Calculated properties

We ran r2SCAN on a neutral vacancy on the Al sublattice (V_Al) (next to 3 P and 1 Sb) in trigonal Al2Ga4P3Sb3 (space group No. 156) (36-atom simulation cell, with respect to the elemental phases) (remark: doubtful) and found that its energy of formation is 3.46 eV. When monoclinic Al2B5N7 (space group No. 5) is calculated with PET-OMat-S (machine-learned potential), the bulk modulus K is 293 GPa. We ran HSE06+D3 on a nanosheet of orthorhombic MoSSe (space group No. 58) (1 monolayer) and found that its cleavage energy Ecl is 0.34 J/m2. We ran TPSSh on Cs2RbTcO4 (space group I-42m) (remark: doubtful: it includes the strain energy of another functional's geometry) and found that its Cs3TcO4–Rb3TcO4 mixing energy (I-42m endmembers as reference) is 11.11 meV atom⁻¹. When the (100) surface of tetragonal AlGa2MgCa (space group No. 119) (6.4 Å slab) is calculated with MS0 (remark: doubtful: it includes the strain energy of another functional's geometry), the surface energy is 1.07 J/m2. When tetragonal AlZn2SrSi (space group No. 107) is calculated with SG4, the theoretical band-gap energy is 0.00 eV. When the (110) surface of tetragonal GaZn2Au (space group No. 123) (4.9 Å slab) is calculated with r2SCAN+SOC, the theoretical band-gap energy is 0.00 eV. We ran vdW-DF2 on the (001) surface of monoclinic Pd2Co (space group No. 12) (17.8 Å slab) and found that its work function Φ is 4.99 eV. When tetragonal InCe2Ge2 (space group No. 127) is calculated with MACE-MPA-0 (machine-learned potential), the bulk modulus K is 60 GPa. We ran PBEsol on tetragonal Ir5Fe4V4 (space group No. 87) and found that its lowest zone-center optical phonon frequency (negative if imaginary) is 86.73 cm-1. We ran LDA on hexagonal potassium chromite (space group No. 194) (remark: not the ground state) and found that its maximum site-projected spin moment is 3.043 Bohr magnetons. When the (010) surface of orthorhombic Pd2Ta (space group No. 71) (7.7 Å slab) is calculated with rev-vdW-DF2, the work function Φ is 4.69 eV.